First-principles data

According to RPBE, HgZn3S3Se (P3m1) has an effective mass of electrons of 0.13 m₀.

According to GGA-PBE, yttrium sesquioxide (Y2O3) (R-3c) (under biaxial strain of -1.6% in the (11-20) plane) has an effective mass of electrons of 0.52 m₀.

At the GGA-PBE level, a sheet of Hf3Se5S (biaxial in-plane strain ε = +1.6%) shows an effective mass of electrons of 0.39 m₀.

According to GGA-PBE, InGaO3 (R-3) (under biaxial strain of -1.2% in the (0001) plane) has an effective mass of electrons of 0.19 m₀.

According to WC, ordered Mg0.5Cd0.5SnO3 (R3) has an effective mass of electrons of 0.23 m₀.

At the rSCAN level, Na2GeS3 (Cmc2_1) (remark: doubtful) shows an effective mass of electrons of 0.51 m₀.

At the GGA-PBEsol level, Ti2Si3C5 (R3m) shows an effective mass of electrons of 0.70 m₀.

At the GGA-PBEsol level, YScGaN3 (P3m1) (uniaxial strain ε = +2% along [11-20]) (remark: doubtful) shows an effective mass of electrons of 0.34 m₀.